We ran r2SCAN on a Li dopant on a Zr site (LiZr) in baddeleyite (zirconia) (charge -1) and found that its Bader partial charge q on one zirconium atom lying 3.2 Å from the defect center is 2.66 e, its Bader partial charge q on one zirconium atom lying 3.3 Å from the defect center is 2.64 e, its 2-atom average of the Zr net atomic charge (Bader) at 3.5 Å from the defect center is 2.66 e, its Bader partial charge q on one oxygen atom lying 3.5 Å from the defect center is -1.30 e, its 2-atom average of the O net atomic charge (Bader) at 3.6 Å from the defect center is -1.30 e and its Bader partial charge q on one zirconium atom lying 3.6 Å from the defect center is 2.63 e.